DFT results

Q³ α-cristobalite SiO$_2$(101) surface (4.9 SiOH nm⁻²), band of the Si-O stretch of OH bonded to Si (mixed with the bend of OH bonded to Si; motion of the slab's own bonds; 6 modes per cell) at the reacting site before the step O-H* + SiMe2(NMe2)2 → O-SiMe2(NMe2)* + HNMe2, supercell cross-section 1.6 nm²
functional: r2SCAN+rVV10
average length of the stretching bonds: 1.630 Å
bond-projected interatomic force constant in Cartesian coordinates: 26.3 eV/Å²
weight of the assigned motion in the band: 55 %

amorphous InGaZnO4 with 6.9 OH per nm², band of the symmetric C-H stretch of CH3 bonded to Si (the lower in wavenumber of 2 such; one mode per cell) at the reacting site after the step O-H* + O-SiMe2(NMe2)* → (O)2SiMe2* + HNMe2 (earlier: SiMe2(NMe2)2 binds at O-H and loses NMe2 as HNMe2), 1.2 nm² cell
functional: DFT (PBEsol)
remark: one small patch, and a learned potential made the glass; the product may have lower forms
average length of the stretching bonds: 1.107 Å